Calculations on SnCo2Mn [Fm-3m, #225] ([110] axis strained uniaxially by +1.5%) with DFT (r2SCAN) yield a lowest optical phonon at the zone centre (negative if imaginary) of 199.1 cm⁻¹.